Computed values

formula, space group, case, theory, remark, magnetic moment [μB/atom]
U2TlSe6, "Immm, orthorhombic", -, HISS, -, 0.44
Nd2O2S, "P-3m1, trigonal", "(11-20) facet, d_slab = 3.9 Å", r²SCAN, -, 1.20
MnNi2Al3, -, "thin (110)-oriented layer, thickness: approx. 8 Å", HSEsol, -, 0.52
CoRhF6, "R-3, rhombohedral", "(11-20) facet, d_slab = 5.0 Å", r2SCAN+rVV10, -, 0.50
Cu2CoBr4, "I-42m, tetragonal", "(101) facet, d_slab = 14.8 Å", HSE06, -, 0.43
RbKMn2Cl6, "Cmmm, orthorhombic", -, BLYP, -, 1.00
Co2NiGa3, "P-3m1, trigonal", "(10-10) facet, d_slab = 10.5 Å", r²SCAN, -, 0.34
CrGeO4, "I41md, tetragonal", "(110) facet, d_slab = 8.8 Å", HSE06, -, 0.33
Mg2Hg4MnZnTe8, "I-42m, tetragonal", -, r²SCAN, -, 0.31
RuRh2Co2Al5, Cm, "(010) surface, 4.1 Å film", GAM, -, 0.27
Mn3Pt2Ni5, "Pmmm, orthorhombic", "(110) facet, d_slab = 6.3 Å", HSE03, -, 1.80
HfIrCoAl, "I-4m2, tetragonal", -, vdW-DF2, -, 0.25
CsRbRuCl4Br2, I-4m2, -, LDA, -, 0.22
Ta5VCrGa, "Pmm2, orthorhombic", -, r²SCAN, doubtful, 0.08
TiAu, -, "thin (100)-oriented layer, thickness: approx. 14 Å", GGA-PBEsol, -, 0.33
LiInMn4Rh6, "I4/mmm, tetragonal", -, GGA-PBEsol, -, 1.25
NpIrSn, "P-62m, hexagonal", "(10-10) facet, d_slab = 19.0 Å", GGA-PBEsol, -, 1.14
Fe6Co2N, I4/mmm, -, HSE06, -, 2.34
Co3In2O8, "C2/m, monoclinic", -, GGA-PBEsol, -, 0.08
CdCo2F6, "P-31m, trigonal", "(10-10) facet, d_slab = 4.5 Å", HSE06, -, 0.67
TaWCo4, "P-3m1, trigonal", "(10-10) facet, d_slab = 4.0 Å", PBEsol+SOC, -, 0.36
TmPd2Sn, "Fm-3m, cubic", -, GGA-PBEsol, -, 0.36
hexagonal USi2, -, "(11-20) facet, d_slab = 8.0 Å", HSE06, "doubtful: the cells may be in different spin or electronic states, so their differences needn't come from the stated change", 0.78
GdAgSi, "P-62m, hexagonal", "(10-10) facet, d_slab = 12.1 Å", HSE06, -, 2.34
Sm2Fe2O3Se2, "I4/mmm, tetragonal", "(100) facet, d_slab = 3.9 Å", GGA-PBEsol, -, 1.98
Rh5CoAl4, "P4/mmm, tetragonal", -, HSE06, -, 0.30
ZrIrFe, Imma, -, r²SCAN, -, 0.83
NiI3, "R-3, rhombohedral", -, r2SCAN+D3(BJ), -, 0.25
ZrHf2Ta2Co, "I-4m2, tetragonal", -, HSE06, -, 0.17
MnFeAl2, "Fm-3m, cubic", "(110) facet, d_slab = 4.1 Å", HSE06, -, 1.57
BaIr, R-3m, "(11-20) surface, 4.4 Å film", LDA, -, 0.00
Np2NSb, "R-3m, rhombohedral", -, LDA, -, 1.79